Simulation summary

Formula  Symmetry  Method  Computed E_gap [eV]
CuHgTeI  No. 51  HSE06+D3  2.01
Ba2Fe5O10  No. 166  r2SCAN  0.35
CsBiP2S6  No. 4  HSE06  3.24
CuBe3S4  No. 160  r2SCAN+rVV10  0.00
CsTl2NbSe4  No. 121  HSE06  2.72
LiPt2Al  I4/mmm  r2SCAN  0.00
Cs4CaCdO4  No. 18  HSE06  3.32
LiSc2Ir  Fm-3m  r2SCAN  0.00
TlRe3Te4Cl2  P-1  HSE06  1.30
LiMgTaO4  No. 63  HSE06  5.88
Li2Hg3S4  No. 12  HSE06  1.59
NaSrAs  No. 189  HSE06 with spin-orbit coupling  1.60
Bi2SeS2  No. 160  HSE06  1.13
CsYMgTe3  No. 63  HSE06  2.48
K2PtSe2  No. 71  HSE06  1.99
KFeAlH6  No. 216  PBE  0.00